Computed values

Within GGA-PBEsol, Zn₄Hg₂Cd₂P₄Br₃Cl in Fmm2 is found to have a mixing energy relative to CdHgZn₂P₂Br₂ and CdHgZn₂P₂Cl₂ in the Pmm2 structure of 0.302 meV per atom.